Simulation summary

At the r²SCAN level, the (112̄1) facet of ScSn₂ (P6₂22, hexagonal) shows a surface energy γ of 0.8 J/m2.

At the r²SCAN level, the (112̄) facet of Zr₃O₃N₂ (C2/c, monoclinic) shows a surface energy γ of 1.1 J/m2.

At the r²SCAN level, the (001) facet of K₁₆Hg₅Te₈ (P4/mmm, tetragonal) shows a surface energy γ of 0.2 J/m2.

At the r2SCAN+rVV10 level, the (321) facet of PtP₄F₁₂ (I4̄3m, cubic) shows a surface energy γ of 0.1 J/m2.

At the r²SCAN level, the (011̄5) facet of Ba₂Mg₂Pd₃Ag₁₂ (R3̄m, rhombohedral) shows a surface energy γ of 0.9 J/m2.

At the r²SCAN level, the (121) facet of Y₃Pd₃Ga₈ (Immm, orthorhombic) shows a surface energy γ of 1.4 J/m2.

At the r2SCAN+rVV10 level, the (1-22) surface of Li2Mg2Hg3Al2S9 (P1) shows a surface energy γ of 0.6 J/m2.

At the r²SCAN level, the (011̄2) facet of Ca₃IrO₆ (R3̄, rhombohedral) shows a surface energy γ of 1.1 J/m2.

According to r²SCAN, the (101̄4) facet of K₇NaSn₈O₁₂ (R32, rhombohedral) has a surface energy γ of 0.4 J/m2.

According to r²SCAN, the (100) facet of Cu₃Mg₂SbO₆ (C2/m, monoclinic) has a surface energy γ of 1.0 J/m2.

At the r²SCAN level, the (110) facet of Gd₂RhAg (P4/mmm, tetragonal) shows a surface energy γ of 1.0 J/m2.

According to r²SCAN, the (102) facet of Sr₂ZrTiN₄ (P4/nmm, tetragonal) has a surface energy γ of 1.2 J/m2.

According to r²SCAN, the (110) facet of CuGa₂O₂(PO₄) (C2/c, monoclinic) has a surface energy γ of 0.8 J/m2.

According to r²SCAN, the (112̄) facet of double perovskite lanthanum magnesium titanate (remark: perhaps lowered by a distortion) has a surface energy γ of 1.2 J/m2.

According to r²SCAN, the (101) surface of BeSnP2 (I-42d) has a surface energy γ of 1.0 J/m2.

According to r²SCAN, the (100) facet of Ca₂Cu₂Al (Immm, orthorhombic) has a surface energy γ of 0.8 J/m2.

At the r2SCAN+rVV10 level, the (101) facet of AgCd₂GaTe₄ (I4̄2m, tetragonal) shows a surface energy γ of 0.5 J/m2.

At the r2SCAN+rVV10 level, the (110) facet of BaHgSe₂ (I4/mcm, tetragonal) shows a surface energy γ of 0.5 J/m2.

At the r²SCAN level, the (100) surface of HoGaO3 (Pnma) shows a surface energy γ of 1.5 J/m2.

At the r²SCAN level, the (010) facet of B₂O₃ (boric oxide) (Pbcn, orthorhombic) shows a surface energy γ of 0.6 J/m2. In the lab, B2O3 (phase not stated) shows a mean surface energy of 0.096 J/m² (solid).

According to r²SCAN, the (123̄2) facet of Zr₂W₃Re (R3̄m, rhombohedral) has a surface energy γ of 3.3 J/m2.

According to r²SCAN, the (001) facet of Re₂O₇ (dirhenium heptoxide) (P2₁2₁2₁, orthorhombic) has a surface energy γ of 0.1 J/m2.

According to r²SCAN, the (111) facet of HfIr (Cmcm, orthorhombic) has a surface energy γ of 2.0 J/m2.

At the r²SCAN level, the (001) surface of K2(NO2)(NO3) (P-1) shows a surface energy γ of 0.2 J/m2.

At the r2SCAN+rVV10 level, the (201̄) facet of Nb₃Si₅As (C2, monoclinic) shows a surface energy γ of 1.9 J/m2.

At the r²SCAN level, the (110) surface of Pb4Ti2Ta2O13 (C2221) shows a surface energy γ of 0.9 J/m2.

At the r2SCAN+rVV10 level, the (11-26) surface of NaAlSnP2 (R3m) shows a surface energy γ of 0.9 J/m2.

According to r²SCAN, the (010) facet of Nb₁₁Mo₆ReO₄₈ (P1, triclinic) has a surface energy γ of 0.6 J/m2.

At the r²SCAN level, the (130) facet of Co₂FeSi (Cmcm, orthorhombic) shows a surface energy γ of 2.5 J/m2.

According to r2SCAN+rVV10, the (114) facet of Lu₅Ag₂Sb (I4/mcm, tetragonal) has a surface energy γ of 1.3 J/m2.

At the r²SCAN level, the (112) facet of CaTa₂O₄ (Cmcm, orthorhombic) (remark: perhaps lowered by a distortion) shows a surface energy γ of 0.7 J/m2.

At the r²SCAN level, the (11-1) surface of NaSr3SbO6 (C2) (remark: perhaps lowered by a distortion) shows a surface energy γ of 0.5 J/m2.